DFT results

1. Zr2V2CN3 (Cmmm): MACE-MPA-0 (machine-learned potential) mean atomic volume 11 A^3/atom
2. IrPt5 (C2/m), at 8 GPa: PET-MAD-S 1.6 (machine-learned potential) mean atomic volume 15 A^3/atom